DFT results

Within optB88-vdW//rev-vdW-DF2, the reaction Al(dmap)Cl* → Al(dmap)* + Cl* on Al-terminated NiAl(100) (dmap: 1-dimethylamino-2-propoxide) (remark: this method puts whole depositions too far uphill) is found to have an energy change of the surface reaction, each species adsorbed on its own of -0.13 eV.
H-H bond scission in adsorbed H2 to give 2 H* on Rh(211) precovered by 5.6 Cl nm⁻² (1.07 nm² of surface per periodic cell) was studied in RPBE//rev-vdW-DF2 (remark: not checked against measurements), where its energy change of the surface reaction, each species adsorbed on its own equals -0.44 eV.
Within rev-vdW-DF2, the reaction AlCl* → Al* + Cl* on Al/Cu-terminated η2-CuAl(001) (axes b < c < a) (remark: this method puts whole depositions too far uphill) is found to have an energy change of the surface reaction, each species adsorbed on its own of -0.11 eV.
Within rev-vdW-DF2, the reaction CH3CH2CH2CH3* → CH3CH2CH2CH2* + H* on Al/Cu-terminated θ-CuAl2(101) (remark: not checked against measurements) is found to have an energy change of the surface reaction, each species adsorbed on its own of 0.19 eV.